Within r²SCAN, a missing arsenic atom in zinc-blende GaAs (remark: v_As can rearrange into a lower defect) is found to have a metastable transition level above valence band (+3/+2) of -0.03 eV, a metastable transition level above valence band (+1/0) of 0.68 eV and a metastable transition level above valence band (0/-1) of 0.43 eV.
Within r²SCAN, a complex of aluminum substituting for zinc and interstitial hydrogen in zinc-blende ZnSe is found to have a metastable transition level above valence band (+2/+1) of 1.20 eV and a metastable transition level above valence band (+1/0) of -0.06 eV.
Within HSE06, N on O's site next to Sc on Hf's site in monoclinic HfO2 (space group P21/c) is found to have a metastable transition level above valence band (+1/0) of 2.20 eV, a metastable transition level below conduction band (+1/0) of 3.48 eV, a metastable transition level above valence band (0/-1) of 2.18 eV, a metastable transition level below conduction band (0/-1) of 3.51 eV, a metastable transition level above valence band (-1/-2) of 2.00 eV and a metastable transition level below conduction band (-1/-2) of 3.68 eV.
A complex of yttrium substituting for hafnium and yttrium substituting for hafnium in HfZrO$_{4}$ (space group Pc) (ordered alloy phase) was studied in HSE06, where its metastable transition level above valence band (0/-1) equals 0.83 eV, its metastable transition level below conduction band (0/-1) equals 4.75 eV, its metastable transition level above valence band (-1/-2) equals 0.73 eV and its metastable transition level below conduction band (-1/-2) equals 4.85 eV.